Simulation summary

gaseous SnMe2(OH)2, name: dihydroxodimethyltin
functional: G0W0@ωB97X-D3(BJ)//ωB97X-D3(BJ)
remark: not checked against measurements
binding energy of occupied level 8 (counted from the highest, with levels of like energy grouped): 17.1 eV
binding energy of occupied level 9 (counted from the highest, with levels of like energy grouped): 22.7 eV
binding energy of occupied level 10 (counted from the highest, with levels of like energy grouped): 29.8 eV

gaseous GaMe(OH2), name: aqua(methyl)gallium
functional: G0W0@ωB97X-D3(BJ)//ωB97X-D3(BJ)
remark: not checked against measurements
binding energy of occupied level 8 (counted from the highest, with levels of like energy grouped): 25.1 eV
binding energy of occupied level 9 (counted from the highest, with levels of like energy grouped): 33.3 eV

gaseous AlMe2(NMe2), name: (dimethylamido)dimethylaluminium
functional: G0W0@ωB97X-D3(BJ)//ωB97X-D3(BJ)
remark: not checked against measurements
binding energy of occupied level 8 (counted from the highest, with levels of like energy grouped): 15.0 eV
binding energy of occupied level 9 (counted from the highest, with levels of like energy grouped): 15.3 eV
binding energy of occupied level 10 (counted from the highest, with levels of like energy grouped): 16.0 eV
binding energy of occupied level 11 (counted from the highest, with levels of like energy grouped): 20.0 eV
binding energy of occupied level 12 (counted from the highest, with levels of like energy grouped): 21.8 eV
binding energy of occupied level 13 (counted from the highest, with levels of like energy grouped): 22.7 eV

gaseous InH2(NHMe), name: dihydrido(methylamido)indium
functional: G0W0@ωB97X-D3(BJ)//ωB97X-D3(BJ)
remark: not checked against measurements
binding energy of occupied level 8 (counted from the highest, with levels of like energy grouped): 21.1 eV
binding energy of occupied level 9 (counted from the highest, with levels of like energy grouped): 24.3 eV
binding energy of occupied level 10 (counted from the highest, with levels of like energy grouped): 26.6 eV

gaseous GaCl3(py), name: trichloro(pyridine)gallium
functional: G0W0@ωB97X-D3(BJ)//ωB97X-D3(BJ)
remark: not checked against measurements
binding energy of occupied level 8 (counted from the highest, with levels of like energy grouped): 14.5 eV
binding energy of occupied level 9 (counted from the highest, with levels of like energy grouped): 14.8 eV
binding energy of occupied level 10 (counted from the highest, with levels of like energy grouped): 15.4 eV
binding energy of occupied level 11 (counted from the highest, with levels of like energy grouped): 16.4 eV
binding energy of occupied level 12 (counted from the highest, with levels of like energy grouped): 17.5 eV
binding energy of occupied level 13 (counted from the highest, with levels of like energy grouped): 17.7 eV

gaseous BF3(OH2), name: aquatrifluoroboron
functional: G0W0@ωB97X-D3(BJ)//ωB97X-D3(BJ)
remark: not checked against measurements
binding energy of occupied level 8 (counted from the highest, with levels of like energy grouped): 20.3 eV
binding energy of occupied level 9 (counted from the highest, with levels of like energy grouped): 21.5 eV
binding energy of occupied level 10 (counted from the highest, with levels of like energy grouped): 35.0 eV
binding energy of occupied level 11 (counted from the highest, with levels of like energy grouped): 37.1 eV
binding energy of occupied level 12 (counted from the highest, with levels of like energy grouped): 38.3 eV